We ran HSE06 on a nanosheet of Hf2ZrS2Se4 (Cm, #8) (thickness of 2 layers) and found that its electron affinity is 4.85 eV.

When the neutral point defect O_i in Se (P3_121, #152) (biaxially strained by -0.8% in the (0001) plane, cell of 27 atoms) is calculated with PBE, the displacement d_max of the most displaced host atom is 0.482 Å.

When BaSrNF (R3m, #160) is calculated with PBE+D4 (remark: doubtful: it includes the strain energy of another functional's geometry), the enthalpy of formation is -1.85 eV atom⁻¹.

We ran PBEsol on MgV2O6 (110) (C2/m, #12) (film thickness 9.8 Å) and found that its electron affinity is 4.97 eV.

We ran PBEsol on Cs3BiSbBr9 (P3m1, #156) and found that its hole effective mass (harmonic mean over directions) is 1.052 m0, its Voigt–Reuss–Hill shear modulus is 6.22 GPa, its Young's modulus (Voigt–Reuss–Hill average) is 15.88 GPa, its highest Γ-point phonon frequency of the simulation cell is 201.4 cm-1, its enthalpy of mixing ΔH_mix from the P-3m1 end members Cs3Bi2Br9 and Cs3Sb2Br9 is -0.027 meV per atom and its isotropic Poisson ratio (VRH) is 0.277.

We ran PBE on the point defect Pd_Ir in Ir (1-in-27 replacement) and found that its energy of substitution is 0.49 eV.

When wurtzite SiC (10-10) (13.3 Å film with H-terminated surfaces) is calculated with PBEsol, the E_surf with the bulk solid and H2 molecules as reference states is 0.011 J m-2.

When the point defect Zr_Sn in TiSnS4 (Imma, #74) (1-in-6 replacement) is calculated with PBEsol, the energy of substitution is -3.94 eV.

When the point defect Nb_Ta in a sheet of TaIrTe4 (x_Nb = 16.7%) is calculated with HSE06 (remark: doubtful: the k-mesh, or the interpolation on it, may be too coarse), the ionisation energy is 4.64 eV.

When InAl2As3 (11-20) (P3m1, #156) (film thickness 6.2 Å) is calculated with PBE, the theoretical E_gap is 0.37 eV.

We ran r2SCAN on Sc3GaN4 (100) (I4/mmm, #139) (film thickness 6.7 Å) and found that its electron affinity is 2.57 eV.

When Ba substituting for K in KMgH3 (Pm-3m) (1 in 8) is calculated with r2SCAN, the lattice constant a is 4.030 Å, the average of the 12 shortest interatomic distances from the doping site is 2.780 Å and the relative change in volume per atom is 3.421 %.

When the neutral point defect Te_i in Sb6STe8 (P-1, #2) (30 atoms per supercell) is calculated with r²SCAN+D3(BJ), the theoretical gap between the highest occupied and lowest unoccupied levels is 0.000 eV.

We ran r2SCAN on ScVAs2Br2 (Pm, #6) and found that its theoretical E_gap is 0.73 eV.

When In2Ga3AlN6 (P3m1) is calculated with GFN1-xTB (tight binding), the elastic constant C44 is 32.78 GPa.

When BiSbSeTe2 (R3m, #160) is calculated with PBE+D3(BJ) (remark: doubtful: the gap is so narrow that the bands may be inverted), the conduction-band effective mass is 0.14 m0.

When Li4C2SO5 (C2, #5) is calculated with HSE06@PBE, the theoretical E_gap is 5.25 eV.

When the (100) surface plane of stishovite (SiO2) (film thickness 8.4 Å) is calculated with PBEsol, the ionisation energy is 8.65 eV. Measurements on SiO2 (amorphous) find an ionisation energy of 9.4 eV.

We ran r2SCAN on SnGe2N4 (P21/m) and found that its lattice constant a is 8.267 Å, its b lattice parameter is 3.187 Å and its unit-cell edge length c is 8.340 Å.

We ran PBE on the (110) surface of thortveitite (Sc2Si2O7) (C2/m) (5.1 Å film) and found that its ionisation energy is 6.91 eV.

We ran PBE on ScZrTiTaO8 (I-4, #82) and found that its enthalpy of formation is -3.14 eV atom⁻¹.

We ran PBEsol on ReTe2 (110) (Pa-3, #205) (film thickness 9.2 Å) and found that its surface energy per unit area is 0.91 J m-2.

We ran HSE06 on Mg3ZnO4 (010) (C2/m, #12) (film thickness 6.0 Å) and found that its theoretical Eg^dir is 3.000 eV.

When the (100) surface of TiPdSi2 (Pmn21) (5.9 Å film) is calculated with PET-OMAD-S (machine-learned potential), the surface energy per unit area is 1.39 J m-2.

We ran PBE+D3 on sphalerite (ZnS) and found that its theoretical E_gap is 2.16 eV. As measured, it has a band gap of 3.8 eV (zincblende, direct).

When CdSnI3Br (Cm, #8) is calculated with LDA, the atomic volume is 34.9 A^3/atom.

We ran LDA on Sc2Ni2SnTe (R3m, #160) (remark: doubtful: it includes the strain energy of another functional's geometry) and found that its enthalpy of formation is -0.84 eV atom⁻¹.

When SrAlInS4 (Ama2, #40) is calculated with r2SCAN, the theoretical E_gap is 3.22 eV.

When monoclinic NaOH (010) (P2_1/m, #11) (film thickness 8.4 Å) is calculated with PBEsol, the theoretical E_gap is 2.75 eV.

We ran HSE06@PBE on the (100) surface of YTaO4 (P21) (10.2 Å film) and found that its electron affinity is 3.12 eV.

We ran r2SCAN on VWSi4 (010) (Cmmm, #65) (film thickness 3.9 Å) and found that its E_vac − EF is 4.46 eV.

We ran B3LYP on In2Ga2AlSbAs4 (Cm, #8) (remark: doubtful: it includes the strain energy of another functional's geometry) and found that its enthalpy of mixing ΔH_mix from the Cm end members In2Ga2AlSb5 and In2Ga2AlAs5 is 12.16 meV per atom.